Simulation summary

When the neutral complex [VF(OH)2(H2O)3] in water (triplet state, octahedral geometry) is calculated with B3LYP-D4/C-PCM with no outer waters, the internuclear distance of the V–F bond is 1.923 Å, the d_min(V–OH) is 1.882 Å, the largest V–O(hydroxido) bond distance is 1.908 Å, the shortest V–O(aqua) bond length is 2.137 Å and the longest V–O(H2O) bond is 2.244 Å.